Calculated properties

## O on an interstitial site of the asymmetric 53° grain boundary (12,-10,-2,3)/(-4,-6,10,13) of hcp Ru, site ranked 3 of 161 from the most stable by a learned potential, 0.77 solute atoms per nm²
LAK + Landauer transport results
remark: the same calculation in r2SCAN missed its lab check on pure metals' clean boundaries
added area-specific resistance vs. the undoped boundary: 0.009 fΩ m²
resistance-area product: 0.804 fΩ m²
mean electron reflection probability, (12 -10 -2 3)-grain side: 52.5 %
mean electron reflection probability, (-4 -6 10 13)-grain side: 59.7 %
Landauer conductance per unit area: 0.6973 ×10¹⁵ S/m²

## N at the Σ5 twist boundary on the (001) plane of bcc Mo, interstitial, 2.01 solute atoms per nm²
r2SCAN + Landauer transport results
remark: this method missed its lab check on pure metals' clean boundaries; may not be converged
added area-specific resistance vs. the undoped boundary: 0.22 fΩ m²
resistance-area product: 1.33 fΩ m²
average electron reflection coefficient: 62.3 %
Landauer conductance per unit area: 0.4664 ×10¹⁵ S/m²

## Ag substituting for Sc at the Σ5 (210)[001] symmetric tilt grain boundary in L12 Al3Sc, 0.89 solute atoms per nm²
LAK + Landauer transport results
remark: the same calculation in r2SCAN missed its lab check on pure metals' clean boundaries; may not be converged
added area-specific resistance vs. the undoped boundary: 0.21 fΩ m²
resistance-area product: 1.77 fΩ m²
average electron reflection coefficient: 50.5 %
Landauer conductance per unit area: 0.2845 ×10¹⁵ S/m²

## Si_Cu substitution at the (101)[010] STGB in θ-CuAl2, 1.08 solute atoms per nm²
r2SCAN + Landauer transport results
remark: this method missed its lab check on pure metals' clean boundaries; a lower structure of the clean boundary exists; the solute hardly binds there; the solute's site lies off the boundary plane; may not be converged
added area-specific resistance vs. the undoped boundary: 0.072 fΩ m²
resistance-area product: 0.741 fΩ m²
average electron reflection coefficient: 42.0 %
Landauer conductance per unit area: 0.5665 ×10¹⁵ S/m²

## hydrogen incorporated interstitially at the boundary between (113) twins in the C54 phase of TiSi2, 2.79 solute atoms per nm², with a the shortest axis and c the longest
LAK + Landauer transport results
remark: the same calculation in r2SCAN missed its lab check on pure metals' clean boundaries; may not be converged
added area-specific resistance vs. the undoped boundary: 0.21 fΩ m²
resistance-area product: 1.87 fΩ m²
average electron reflection coefficient: 53.0 %
Landauer conductance per unit area: 0.2837 ×10¹⁵ S/m²

## Ru solute at the Σ9 (221)[1-10] STGB in fcc Cu, substituting for Cu, 1.3 solute atoms per nm²
PBEsol + Landauer transport results
remark: the same calculation in r2SCAN missed its lab check on pure metals' clean boundaries; the solute hardly binds there; the solute's site lies off the boundary plane; may not be converged
added area-specific resistance vs. the undoped boundary: 0.176 fΩ m²
resistance-area product: 0.422 fΩ m²
average electron reflection coefficient: 32.5 %
Landauer conductance per unit area: 0.7695 ×10¹⁵ S/m²

## Ag-for-Si substitution at the (110) twin boundary of MnP-structure NiSi, 2.94 solute atoms per nm²
PBEsol + Landauer transport results
remark: the same calculation in r2SCAN missed its lab check on pure metals' clean boundaries; may not be converged
added area-specific resistance vs. the undoped boundary: 0.61 fΩ m²
resistance-area product: 1.75 fΩ m²
average electron reflection coefficient: 52.0 %
Landauer conductance per unit area: 0.2962 ×10¹⁵ S/m²

## Al at the Σ11 (113) symmetric tilt boundary about [1-10] in fcc Ir, substituting for Ir, 1.17 solute atoms per nm²
r2SCAN + Landauer transport results
remark: this method missed its lab check on pure metals' clean boundaries; may not be converged
added area-specific resistance vs. the undoped boundary: 0.074 fΩ m²
resistance-area product: 0.358 fΩ m²
average electron reflection coefficient: 42.2 %
Landauer conductance per unit area: 1.178 ×10¹⁵ S/m²